First-principles data

Compound & Symmetry & Method & Formation enthalpy [eV/atom] \\
\hline
RuIr$_{2}$Ge & Fm$\bar{3}$m, cubic & WC & 0.4 \\